crystal; space group; case; method; remark; result
TiV2Au2C2; R-3m; -; r2SCAN meta-GGA; -; "largest atomic moment 0.48 μB; magnetisation 0.00 T; size of the spin polarisation at Fermi level 0.00 %; lead of parallel spins over the best other order -8 meV per magnetic atom"
orthorhombic RbS3Sb; No. 57; -; r2SCAN+rVV10; -; "density 3.31 g/cm³; energy above competing phases 100 meV/atom; cohesive energy 3.17 eV/atom"
MoSn15Ge32Si16; P-4; -; r2SCAN meta-GGA; -; volume 24.5 Å³ per atom
tetragonal Pt2Ga2Al intermetallic; No. 116; -; r2SCAN+rVV10; -; net magnetic moment 0.00 μB per atom
tetragonal cesium copper molybdenum sulfide CsCuMoS4; No. 82; (3 1 0) slab; r2SCAN meta-GGA; may be polar; surface energy 0.20 J/m²
KNaS4; I-42d; -; HSE06 hybrid DFT; -; calculated least direct gap 3.18 eV
tetragonal magnesium zirconium oxide MgZr4O9; No. 82; (1 2 1) slab; r2SCAN meta-GGA; -; surface energy 1.16 J/m²
orthorhombic lanthanum dysprosium oxide LaDyO3; No. 62; -; GGA-PBEsol; -; "shear modulus 65 GPa; Young's modulus 169 GPa"